Relaxed structures from a DFT study of an O vacancy near the interface of SiO2 on Si0.75Ge0.25(001) strained to Si

They can include metastable forms and reference structures, such as a clean host or a free molecule. Learned potentials proposed many of the starting structures, and made any amorphous part.

A reaction's end (Ge20H9NO68Si113), relaxed in r2SCAN:
211
Lattice="10.8886 0 0 0 10.8886 0 0.5327 0.1803 30.2467" pbc="T T T"
O 2.806 8.219 0.149
O 8.317 2.728 0.243
Si 4.412 4.123 0.643
Si 1.654 7.119 0.597
Si 3.928 9.34 0.631
Si 1.287 1.302 0.712
Si 9.146 9.124 0.749
Si 7.247 1.581 0.768
Si 9.435 3.797 0.832
Si 7.45 7.402 0.757
Si 2.811 5.431 1.84
Si 5.575 8.226 1.939
Si 2.824 0.063 1.976
Si 8.316 5.546 1.964
Si 0.094 8.221 1.97
Si 5.682 2.785 2.065
Si 8.289 10.869 2.098
Si 10.924 2.623 2.174
Si 4.207 1.428 3.334
Si 1.49 4.092 3.312
Si 4.194 6.8 3.256
Si 1.461 9.58 3.345
Si 6.992 4.178 3.401
Si 9.69 6.829 3.377
Si 6.842 9.575 3.408
Si 9.601 1.303 3.524
Si 2.862 2.788 4.713
Ge 5.521 5.475 4.744
Si 2.859 8.197 4.653
Si 8.285 8.212 4.711
Ge 5.499 0.046 4.794
Si 8.299 2.783 4.785
Ge 0.129 5.434 4.758
Ge 0.113 10.847 4.844
Ge 1.518 6.864 6.127
Ge 6.927 6.87 6.148
Si 4.138 9.529 6.142
Ge 1.503 1.426 6.154
Ge 6.914 1.441 6.181
Si 4.171 4.114 6.159
Si 9.648 4.09 6.182
Si 9.593 9.507 6.191
Si 5.527 2.792 7.549
Si 2.846 5.482 7.545
Si 8.285 5.46 7.523
Si 5.525 8.225 7.531
Si 10.986 8.183 7.531
Si 2.828 10.905 7.534
Si 8.276 10.916 7.55
Si 10.996 2.757 7.562
Si 4.162 1.421 8.873
Si 9.616 1.404 8.922
Si 1.485 4.108 8.899
Si 6.925 4.118 8.903
Si 9.627 6.827 8.882
Si 4.18 6.869 8.915
Si 1.457 9.547 8.888
Si 6.892 9.57 8.898
Si 8.268 8.195 10.223
Ge 5.504 0.066 10.27
Si 2.857 2.78 10.273
Si 8.268 2.776 10.298
Ge 10.966 5.438 10.279
Ge 5.544 5.473 10.293
Si 2.828 8.244 10.285
Ge 10.976 10.894 10.297
Si 9.566 9.514 11.643
Ge 1.51 1.412 11.681
Ge 6.858 1.455 11.723
Si 4.194 4.102 11.705
Si 9.606 4.102 11.714
Ge 1.485 6.826 11.67
Ge 6.942 6.867 11.7
Si 4.141 9.63 11.69
Si 11.002 2.756 13.037
Si 10.907 8.145 12.994
Si 5.533 8.292 12.989
Si 8.2 10.861 13
Si 8.259 5.446 13.119
Si 2.884 5.472 13.069
Si 2.852 0.094 13.158
Si 5.501 2.821 13.193
Si 9.567 1.349 14.261
Si 4.222 6.965 14.35
Si 1.395 9.496 14.278
Si 1.514 4.087 14.392
Si 6.842 9.576 14.445
Si 9.594 6.833 14.458
Si 4.152 1.509 14.646
Si 6.886 4.179 14.578
Si 10.877 10.795 15.548
Si 8.318 2.678 15.741
Si 2.744 8.211 15.676
Ge 11.056 5.469 15.753
Si 8.232 8.223 15.78
Ge 5.604 5.793 15.898
Si 2.966 3.111 16.021
Ge 5.565 10.966 15.962
O 1.051 0.887 16.33
Si 10.062 3.668 16.941
Si 1.938 6.459 16.984
Si 9.462 9.707 17.037
Si 3.943 9.604 17.106
Si 7.354 1.121 17.23
Si 3.997 4.773 17.266
Si 0.753 2.028 17.437
O 2.255 2.653 17.505
Ge 6.949 7.145 17.488
O 8.427 10.838 17.67
O 5.312 3.856 17.944
H 3.043 10.5 17.888
H 9.683 4.033 18.319
O 10.178 8.87 18.264
O 1.235 6.985 18.432
O 6.964 1.92 18.611
Si 5.363 8.536 18.587
O 11.132 1.272 18.777
Si 6.392 3.385 19.018
N 3.374 4.935 19.104
Si 10.76 7.584 19.074
O 7.612 4.451 19.221
H 2.373 5.091 19.197
O 9.643 6.394 19.167
Si 8.061 6.018 19.365
H 3.817 5.782 19.475
O 5.977 9.8 19.464
H 3.628 4.148 19.699
O 4.744 7.505 19.758
Si 10.882 1.23 20.361
O 5.637 3.256 20.45
O 11.147 8.11 20.562
O 9.302 1.145 20.747
O 4.708 0.81 20.933
O 7.78 6.383 20.945
Si 5.656 10.395 20.936
O 0.695 10.764 20.929
O 0.622 2.583 20.968
O 3.202 2.894 21.297
Si 4.716 2.351 21.411
Si 4.566 7.679 21.375
Si 10.959 9.389 21.528
O 7.038 10.831 21.625
O 1.598 4.929 21.669
O 3.053 7.209 21.705
Si 8.608 0.163 21.844
O 4.875 9.222 21.757
O 9.365 9.621 21.761
Si 1.735 3.302 21.872
O 5.552 6.707 22.194
Si 7.059 6.148 22.38
Si 2.346 6.046 22.583
O 7.024 4.58 22.814
O 5.294 2.532 22.907
O 0.79 9.119 22.942
O 8.813 0.812 23.302
O 1.485 2.816 23.382
O 3.504 5.219 23.35
O 7.74 6.988 23.586
O 1.37 6.685 23.686
Si 6.268 3.502 23.77
H 1.953 3.228 24.118
Si 0.683 8.073 24.163
O 10.046 7.753 24.505
O 7.293 2.553 24.574
Si 8.135 1.176 24.715
O 5.386 4.316 24.86
Si 3.973 5.09 24.887
Si 8.599 7.234 24.936
O 7.18 10.822 25.172
O 4.11 6.551 25.547
O 1.399 8.683 25.456
O 2.792 4.196 25.557
O 9.349 1.436 25.747
O 8.721 5.824 25.739
O 7.966 8.383 25.898
O 5.444 8.836 25.953
H 2.876 10.62 26.131
Si 6.887 9.566 26.164
O 0.773 2.716 26.389
Si 4.557 7.658 26.649
Si 2.161 9.452 26.657
Si 10.172 2.249 26.869
Si 2.051 3.583 26.862
O 9.36 3.619 27.201
Si 8.975 5.199 27.215
O 3.239 8.376 27.261
O 3.121 2.626 27.597
O 5.285 4.176 27.648
O 6.928 10.184 27.667
O 1.644 4.811 27.818
O 5.413 6.852 27.772
O 1.086 9.955 27.76
O 10.192 6.044 27.902
O 5.389 1.468 27.957
O 10.37 1.209 28.1
O 7.61 5.369 28.057
Si 4.581 2.835 28.256
Si 6.029 5.46 28.337
Si 6.154 0.251 28.724
Si 0.582 5.556 28.783
Si 11.04 10.783 28.794
O 9.926 9.778 29.417
O 1.371 6.765 29.507
O 5.085 10.228 29.531
H 7.7 7.352 29.567
O 7.217 0.954 29.708
O 4.442 3.127 29.842
O 10.905 4.48 29.838
O 5.774 5.377 29.94
H 2.345 2.454 29.996
O 1.005 0.361 30.078

A reaction's end (Ge20H9NO68Si113), relaxed in r2SCAN:
211
Lattice="10.8886 0 0 0 10.8886 0 0.5327 0.1803 30.2467" pbc="T T T"
O 8.311 2.732 0.248
O 2.8 8.22 0.157
Si 4.394 4.13 0.644
Si 1.645 7.122 0.599
Si 3.919 9.343 0.636
Si 1.273 1.302 0.714
Si 7.236 1.587 0.767
Si 9.429 3.801 0.834
Si 7.438 7.404 0.76
Si 9.131 9.127 0.75
Si 2.801 5.436 1.848
Si 5.566 8.228 1.945
Si 2.814 0.065 1.978
Si 8.306 5.548 1.964
Si 0.082 8.225 1.968
Si 5.67 2.789 2.062
Si 8.278 10.873 2.099
Si 10.919 2.629 2.178
Si 4.2 1.428 3.333
Si 1.485 4.095 3.319
Si 4.188 6.801 3.262
Si 1.453 9.58 3.345
Si 6.985 4.178 3.399
Si 9.682 6.83 3.375
Si 6.836 9.577 3.412
Si 9.596 1.304 3.524
Si 2.859 2.787 4.714
Ge 5.517 5.473 4.747
Si 2.852 8.2 4.656
Si 8.28 8.211 4.712
Ge 5.493 0.048 4.795
Si 8.294 2.784 4.783
Ge 0.121 5.436 4.759
Ge 0.109 10.847 4.844
Ge 1.511 6.865 6.128
Ge 6.925 6.867 6.149
Si 4.134 9.529 6.144
Ge 1.501 1.423 6.155
Ge 6.912 1.44 6.181
Si 4.172 4.107 6.161
Si 9.643 4.089 6.182
Si 9.592 9.503 6.191
Si 2.843 5.479 7.536
Si 8.283 5.458 7.527
Si 5.523 8.223 7.53
Si 10.983 8.183 7.538
Si 2.827 10.904 7.539
Si 8.276 10.912 7.545
Si 5.529 2.786 7.557
Si 10.994 2.754 7.559
Si 4.166 1.411 8.884
Si 9.617 1.397 8.916
Si 1.49 4.104 8.892
Si 6.928 4.114 8.91
Si 9.626 6.822 8.889
Si 4.173 6.863 8.905
Si 1.457 9.548 8.895
Si 6.896 9.566 8.894
Si 8.264 8.193 10.226
Si 2.86 2.782 10.273
Si 8.276 2.763 10.299
Ge 10.976 5.43 10.274
Ge 5.533 5.471 10.286
Si 2.832 8.236 10.282
Ge 5.514 10.94 10.279
Ge 10.976 10.899 10.302
Si 9.566 9.514 11.641
Ge 1.517 1.42 11.683
Ge 6.866 1.447 11.729
Si 4.196 4.102 11.709
Si 9.632 4.08 11.705
Ge 1.49 6.821 11.669
Ge 6.92 6.866 11.693
Si 4.157 9.599 11.693
Si 10.909 8.142 12.985
Si 5.529 8.27 13.039
Si 8.205 10.854 13.011
Si 2.876 0.087 13.124
Si 11.029 2.759 13.07
Si 8.251 5.423 13.056
Si 2.888 5.475 13.077
Si 5.503 2.815 13.192
Si 1.418 9.507 14.239
Si 9.583 1.336 14.27
Si 1.549 4.11 14.434
Si 9.545 6.817 14.391
Si 4.217 6.925 14.415
Si 6.923 4.168 14.548
Si 6.852 9.576 14.472
Si 4.158 1.483 14.629
Si 10.909 10.778 15.537
Si 8.32 2.655 15.744
Ge 10.945 5.453 15.702
Si 2.755 8.268 15.675
Si 8.234 8.182 15.773
Ge 5.685 5.774 15.911
Ge 5.586 0.1 15.988
Si 3.011 3.071 16.036
O 1.058 0.884 16.331
Si 10.051 3.651 16.944
Si 1.622 6.672 16.929
H 2.677 5.643 17.046
Si 9.505 9.643 16.998
Si 3.952 9.647 17.123
Si 7.423 1.088 17.27
Si 4.5 4.362 17.294
Si 0.757 2.027 17.438
O 2.25 2.67 17.491
Ge 6.946 7.169 17.53
O 8.458 10.756 17.582
O 5.666 3.286 17.758
H 3.04 10.548 17.882
H 9.701 4.056 18.314
O 10.138 8.881 18.306
O 1.172 7.075 18.46
Si 5.362 8.595 18.619
O 11.119 1.264 18.765
O 7.33 1.777 18.763
N 4.02 4.954 18.828
H 3.521 5.818 18.951
Si 6.615 3.2 19.067
O 7.664 4.431 19.213
O 9.621 6.404 19.213
Si 10.702 7.618 19.151
Si 8.043 6.008 19.392
H 3.68 4.268 19.491
O 5.987 9.868 19.475
O 4.705 7.622 19.775
Si 10.908 1.268 20.361
O 5.786 3.123 20.438
O 11.099 8.142 20.628
O 9.342 1.228 20.796
O 0.688 2.628 20.894
O 0.701 10.794 20.939
O 4.648 0.804 20.971
O 7.75 6.369 20.963
Si 5.66 10.434 20.963
O 3.267 3.013 21.171
Si 4.726 2.366 21.382
Si 4.558 7.72 21.387
O 1.607 4.995 21.627
Si 10.94 9.446 21.569
O 7.036 10.943 21.618
O 3.036 7.307 21.746
Si 1.8 3.373 21.78
O 4.947 9.241 21.808
O 9.347 9.696 21.782
Si 8.607 0.247 21.862
O 5.519 6.706 22.189
Si 7.017 6.147 22.394
Si 2.327 6.105 22.564
O 6.995 4.582 22.832
O 5.235 2.57 22.903
O 0.762 9.183 22.988
O 8.795 0.874 23.331
O 1.591 2.829 23.281
O 3.47 5.274 23.352
O 7.698 6.992 23.599
O 1.319 6.715 23.661
Si 6.216 3.516 23.781
H 2.018 3.255 24.032
Si 0.647 8.095 24.173
O 10.003 7.783 24.496
O 7.221 2.56 24.603
Si 8.089 1.2 24.738
O 5.341 4.346 24.865
Si 3.929 5.122 24.884
Si 8.568 7.246 24.94
O 7.151 10.825 25.169
O 2.751 4.212 25.541
O 1.357 8.661 25.49
O 4.062 6.57 25.571
O 8.714 5.839 25.747
O 9.29 1.458 25.787
O 7.932 8.386 25.91
O 5.412 8.849 25.964
H 2.832 10.621 26.109
Si 6.857 9.575 26.167
O 0.741 2.717 26.384
Si 4.524 7.675 26.665
Si 2.129 9.46 26.663
Si 2.02 3.592 26.845
Si 10.143 2.266 26.888
O 9.347 3.644 27.226
Si 8.956 5.222 27.227
O 3.215 8.402 27.284
O 3.096 2.646 27.585
O 5.266 4.188 27.653
O 6.906 10.2 27.667
O 1.609 4.819 27.802
O 5.383 6.867 27.785
O 1.065 9.979 27.77
O 10.166 6.068 27.927
O 5.36 1.48 27.968
O 10.351 1.23 28.123
O 7.586 5.392 28.058
Si 4.552 2.85 28.254
Si 6.005 5.474 28.34
Si 6.135 0.265 28.726
Si 0.565 5.565 28.784
Si 11.015 10.796 28.805
O 9.901 9.784 29.419
O 1.368 6.766 29.509
O 5.075 10.236 29.54
H 7.685 7.356 29.571
O 7.203 0.967 29.706
O 4.409 3.143 29.842
O 10.901 4.486 29.844
O 5.758 5.385 29.946
H 2.326 2.439 29.981
O 0.972 0.358 30.102

A reaction's end (Ge20H9NO68Si113), relaxed in r2SCAN:
211
Lattice="10.8886 0 0 0 10.8886 0 0.5327 0.1803 30.2467" pbc="T T T"
O 2.822 8.198 0.14
O 8.336 2.708 0.242
Si 4.425 4.108 0.646
Si 1.666 7.101 0.587
Si 3.944 9.32 0.618
Si 1.294 1.292 0.717
Si 9.156 9.103 0.743
Si 7.262 1.562 0.763
Si 9.45 3.78 0.829
Si 7.465 7.379 0.753
Si 2.824 5.414 1.837
Si 5.59 8.206 1.932
Si 2.837 0.04 1.966
Si 8.331 5.525 1.962
Si 0.108 8.201 1.962
Si 5.698 2.764 2.061
Si 8.304 10.848 2.092
Si 0.054 2.616 2.178
Si 4.213 6.777 3.249
Si 4.223 1.402 3.325
Si 1.511 4.076 3.314
Si 1.479 9.554 3.339
Si 7.012 4.152 3.397
Si 9.71 6.806 3.372
Si 6.86 9.552 3.401
Si 9.622 1.28 3.515
Si 2.879 8.17 4.647
Si 2.883 2.762 4.706
Ge 5.54 5.449 4.737
Si 8.303 8.188 4.704
Si 8.32 2.755 4.778
Ge 0.149 5.412 4.758
Ge 0.132 10.821 4.836
Ge 5.516 10.909 4.786
Ge 1.525 1.397 6.145
Ge 1.545 6.834 6.127
Ge 6.95 6.842 6.139
Si 4.16 9.498 6.134
Ge 6.936 1.411 6.172
Si 4.196 4.082 6.151
Si 9.67 4.059 6.175
Si 9.614 9.479 6.186
Si 5.551 2.759 7.543
Si 2.875 5.447 7.542
Si 8.308 5.429 7.513
Si 5.548 8.194 7.524
Si 11.008 8.152 7.524
Si 2.848 10.871 7.523
Si 8.295 10.887 7.545
Si 11.019 2.724 7.554
Si 4.186 1.38 8.862
Si 9.64 1.371 8.916
Si 1.516 4.066 8.892
Si 6.952 4.086 8.892
Si 4.211 6.834 8.912
Si 9.655 6.789 8.873
Si 1.479 9.514 8.879
Si 6.916 9.536 8.893
Si 8.298 8.159 10.212
Si 2.878 2.726 10.267
Si 8.299 2.752 10.288
Ge 5.58 5.438 10.29
Ge 11.005 5.404 10.266
Si 2.85 8.207 10.273
Ge 5.519 10.913 10.267
Ge 10.994 10.852 10.29
Si 9.597 9.463 11.642
Ge 1.532 1.351 11.681
Ge 6.889 1.42 11.694
Si 4.214 4.062 11.678
Si 9.654 4.069 11.703
Ge 1.512 6.795 11.668
Ge 6.984 6.834 11.697
Si 4.151 9.583 11.688
Si 11.034 2.708 13.03
Si 2.914 5.431 13.05
Si 10.943 8.106 13.014
Si 5.548 8.241 12.977
Si 8.221 10.821 12.97
Si 8.35 5.446 13.111
Si 5.524 2.78 13.151
Si 2.835 10.892 13.174
Si 9.612 1.271 14.238
Si 4.253 6.903 14.347
Si 1.545 4.052 14.376
Si 1.425 9.375 14.376
Si 6.862 9.537 14.406
Si 6.966 4.139 14.479
Si 9.672 6.813 14.532
Si 4.161 1.446 14.574
Si 10.883 10.73 15.602
Si 8.339 2.633 15.651
Ge 11.133 5.39 15.83
Ge 5.77 5.761 15.803
Si 2.747 8.004 15.77
Si 8.268 8.26 15.792
Si 3.029 3.061 15.945
Ge 5.531 10.898 15.884
O 1.086 0.846 16.314
Si 10.043 3.582 16.921
Si 4.072 4.84 17.047
Si 7.207 1.206 17.107
Si 3.909 9.559 17.053
Si 9.347 9.827 17.114
Si 1.914 6.289 17.317
Si 0.793 1.987 17.413
O 2.294 2.643 17.433
Ge 6.934 7.209 17.463
O 8.298 10.986 17.666
H 2.994 10.483 17.783
O 6.607 2.142 18.313
H 9.615 3.936 18.296
O 1.092 7.412 18.281
O 4.849 4.205 18.39
O 9.884 9.04 18.46
Si 5.315 8.568 18.576
H 1.995 4.108 18.727
O 0.34 1.268 18.793
N 1.624 5.044 18.897
Si 6.181 3.533 19.031
O 7.472 4.535 19.083
O 9.63 6.427 19.12
Si 10.63 7.742 19.089
H 0.641 4.96 19.16
Si 8.023 6.065 19.323
O 5.918 9.843 19.446
H 2.096 5.421 19.716
O 4.716 7.523 19.721
Si 10.909 1.232 20.37
O 5.771 3.179 20.544
O 11.066 8.13 20.606
O 9.314 1.148 20.705
O 7.804 6.34 20.931
Si 5.621 10.401 20.94
O 4.664 0.81 21
O 0.632 2.593 20.986
O 0.698 10.77 20.968
O 3.223 2.957 21.261
Si 4.558 7.655 21.333
Si 4.713 2.367 21.442
Si 10.938 9.412 21.582
O 7.028 10.848 21.581
O 3.046 7.179 21.69
O 4.875 9.196 21.746
Si 8.589 0.207 21.826
O 1.567 4.92 21.778
O 9.354 9.669 21.834
Si 1.769 3.289 21.893
O 5.56 6.69 22.144
Si 7.059 6.13 22.363
Si 2.368 6.049 22.631
O 7.02 4.572 22.831
O 5.241 2.556 22.962
O 0.797 9.124 22.976
O 8.768 0.91 23.262
O 1.567 2.728 23.385
O 3.541 5.231 23.376
O 7.741 6.982 23.565
O 1.426 6.711 23.748
Si 6.252 3.512 23.799
H 2.024 3.145 24.125
Si 0.691 8.08 24.199
O 10.053 7.725 24.496
O 7.262 2.562 24.621
Si 8.122 1.195 24.707
O 5.407 4.35 24.901
Si 3.982 5.096 24.918
Si 8.598 7.221 24.919
O 7.195 10.812 25.145
O 1.368 8.703 25.504
O 2.803 4.178 25.561
O 4.088 6.554 25.585
O 9.353 1.431 25.728
O 8.714 5.815 25.731
O 7.972 8.376 25.878
O 5.452 8.831 25.954
Si 6.897 9.563 26.146
H 2.881 10.63 26.13
O 0.778 2.698 26.388
Si 4.562 7.666 26.668
Si 2.171 9.471 26.679
Si 10.171 2.238 26.859
Si 2.055 3.567 26.862
O 9.361 3.61 27.188
Si 8.973 5.189 27.205
O 3.253 8.398 27.279
O 3.122 2.613 27.604
O 6.944 10.189 27.646
O 5.276 4.175 27.657
O 1.645 4.8 27.809
O 5.42 6.855 27.787
O 1.118 9.982 27.796
O 10.192 6.032 27.896
O 5.396 1.462 27.958
O 10.355 1.199 28.094
O 7.61 5.356 28.05
Si 4.583 2.826 28.26
Si 6.031 5.455 28.34
Si 6.168 0.242 28.714
Si 0.583 5.544 28.775
Si 11.031 10.787 28.806
O 9.926 9.759 29.409
O 1.377 6.751 29.5
O 5.105 10.207 29.519
H 7.719 7.326 29.563
O 7.231 0.94 29.701
O 4.449 3.112 29.848
O 10.914 4.466 29.832
O 5.787 5.364 29.945
H 2.357 2.424 29.985
O 0.959 0.371 30.111

A reaction's end (Ge20H9NO68Si113), relaxed in r2SCAN:
211
Lattice="10.8886 0 0 0 10.8886 0 0.5327 0.1803 30.2467" pbc="T T T"
O 2.835 8.176 0.147
O 8.348 2.687 0.247
Si 4.432 4.091 0.645
Si 1.679 7.08 0.595
Si 3.956 9.299 0.624
Si 1.302 1.264 0.714
Si 9.166 9.082 0.745
Si 7.272 1.543 0.764
Si 9.463 3.757 0.835
Si 7.475 7.357 0.755
Si 2.836 5.393 1.844
Si 5.602 8.183 1.935
Si 2.846 0.018 1.967
Si 8.343 5.503 1.962
Si 0.118 8.181 1.965
Si 5.707 2.745 2.059
Si 8.314 10.827 2.094
Si 0.066 2.589 2.18
Si 4.234 1.379 3.323
Si 1.523 4.051 3.316
Si 4.226 6.755 3.255
Si 1.491 9.532 3.342
Si 7.025 4.13 3.395
Si 9.721 6.784 3.372
Si 6.871 9.529 3.403
Si 9.633 1.255 3.519
Si 2.896 2.737 4.706
Ge 5.556 5.425 4.738
Si 2.891 8.149 4.65
Si 8.316 8.165 4.705
Si 8.332 2.735 4.778
Ge 0.16 5.389 4.756
Ge 0.144 10.798 4.839
Ge 5.526 10.887 4.785
Ge 1.539 1.374 6.148
Si 4.214 4.053 6.148
Ge 1.555 6.811 6.126
Ge 6.964 6.818 6.141
Si 4.173 9.477 6.137
Ge 6.946 1.389 6.169
Si 9.682 4.037 6.176
Si 9.627 9.454 6.187
Si 5.564 2.732 7.547
Si 2.892 5.419 7.529
Si 8.322 5.408 7.517
Si 0.131 8.129 7.527
Si 5.562 8.171 7.524
Si 2.861 10.849 7.528
Si 8.306 10.866 7.537
Si 0.145 2.703 7.554
Si 9.651 1.347 8.909
Si 4.201 1.353 8.87
Si 1.541 4.043 8.885
Si 6.967 4.061 8.893
Si 4.22 6.804 8.9
Si 9.67 6.766 8.881
Si 1.49 9.492 8.883
Si 6.933 9.515 8.889
Si 8.316 8.148 10.213
Si 2.892 2.703 10.271
Si 8.318 2.725 10.287
Ge 5.588 5.415 10.281
Ge 11.039 5.38 10.26
Si 2.861 8.17 10.264
Ge 11 10.834 10.29
Ge 5.535 10.88 10.271
Ge 1.532 1.335 11.683
Ge 6.907 1.391 11.692
Si 4.228 4.043 11.678
Si 9.698 4.036 11.686
Ge 1.522 6.781 11.681
Ge 6.988 6.821 11.677
Si 4.165 9.531 11.678
Si 9.612 9.45 11.655
Si 8.397 5.444 13.037
Si 10.955 8.093 13.035
Si 5.557 8.206 12.996
Si 8.233 10.802 12.988
Si 11.048 2.681 13.066
Si 5.541 2.753 13.14
Si 2.923 5.406 13.056
Si 2.827 10.833 13.133
Si 9.624 1.232 14.28
Si 1.567 4.044 14.405
Si 7.058 4.12 14.384
Si 4.28 6.841 14.373
Si 1.427 9.369 14.41
Si 6.881 9.504 14.421
Si 4.159 1.355 14.501
Si 9.665 6.788 14.52
Si 8.387 2.672 15.65
Ge 5.905 5.714 15.721
Si 10.886 10.705 15.688
Ge 11.126 5.396 15.838
Si 2.829 8.047 15.777
Si 8.281 8.235 15.823
Si 3.028 2.894 15.889
Ge 5.54 10.889 15.861
O 1.059 0.89 16.335
Si 4.366 4.488 16.851
Si 10.061 3.623 16.981
H 3.288 5.508 16.995
Si 7.173 1.273 17.053
Si 3.942 9.595 17.098
Si 9.275 9.85 17.187
Si 1.581 6.717 17.311
O 2.327 2.652 17.415
Si 0.813 2.034 17.459
Ge 6.901 7.175 17.468
O 8.251 0.173 17.579
H 2.991 10.523 17.772
O 0.524 7.853 17.88
O 6.631 2.106 18.349
H 9.598 4.001 18.329
O 4.925 4.129 18.356
Si 5.322 8.559 18.62
O 9.46 9.183 18.692
O 0.349 1.258 18.803
N 2.055 6.045 18.805
H 2.717 5.304 18.955
Si 6.224 3.486 19.079
O 7.495 4.5 19.137
Si 10.357 7.891 19.093
O 9.517 6.496 19.178
Si 7.948 6.055 19.365
O 5.949 9.834 19.468
H 1.902 6.573 19.651
O 4.772 7.52 19.785
Si 10.91 1.253 20.379
O 11.085 8.192 20.517
O 5.769 3.172 20.581
O 9.316 1.149 20.712
O 4.672 0.804 20.994
O 0.611 2.624 20.971
O 7.703 6.346 20.96
Si 5.641 10.405 20.957
O 0.714 10.804 20.996
O 3.213 2.942 21.262
Si 4.564 7.674 21.39
Si 4.694 2.355 21.459
Si 10.96 9.428 21.567
O 7.042 10.854 21.604
O 1.583 4.956 21.716
O 3.041 7.227 21.73
Si 8.606 0.206 21.837
O 4.891 9.216 21.78
O 9.378 9.669 21.845
Si 1.754 3.331 21.854
O 5.525 6.71 22.25
Si 7.019 6.124 22.416
Si 2.362 6.05 22.616
O 6.99 4.561 22.859
O 0.825 9.084 22.941
O 5.218 2.533 22.983
O 8.783 0.905 23.277
O 1.526 2.794 23.356
O 3.526 5.219 23.368
O 7.749 6.964 23.594
O 1.408 6.679 23.748
Si 6.229 3.489 23.819
H 1.999 3.196 24.093
Si 0.7 8.065 24.185
O 10.057 7.747 24.5
O 7.246 2.539 24.633
Si 8.12 1.18 24.716
O 5.383 4.33 24.916
Si 3.963 5.088 24.911
Si 8.616 7.215 24.937
O 7.201 10.788 25.146
O 1.391 8.702 25.478
O 2.785 4.174 25.558
O 4.079 6.545 25.58
O 9.341 1.422 25.748
O 8.753 5.807 25.743
O 7.98 8.357 25.904
O 5.457 8.813 25.956
H 2.889 10.628 26.14
Si 6.902 9.544 26.152
O 0.776 2.677 26.396
Si 4.559 7.651 26.665
Si 2.175 9.462 26.669
Si 10.169 2.224 26.873
Si 2.052 3.551 26.859
O 9.369 3.6 27.21
Si 8.984 5.179 27.219
O 3.253 8.389 27.277
O 3.126 2.602 27.599
O 5.286 4.155 27.661
O 6.946 10.175 27.65
O 1.644 4.781 27.812
O 5.412 6.836 27.787
O 1.11 9.962 27.782
O 10.194 6.02 27.928
O 5.395 1.444 27.967
O 7.611 5.352 28.047
O 10.357 1.183 28.107
Si 4.584 2.811 28.26
Si 6.033 5.441 28.339
Si 6.172 0.227 28.718
Si 0.594 5.524 28.787
Si 11.036 10.765 28.804
O 9.933 9.737 29.412
O 1.393 6.729 29.509
O 5.115 10.189 29.528
H 7.728 7.306 29.565
O 7.238 0.924 29.703
O 4.447 3.099 29.849
O 10.935 4.442 29.846
O 5.793 5.349 29.946
H 2.363 2.397 29.982
O 0.974 0.339 30.108
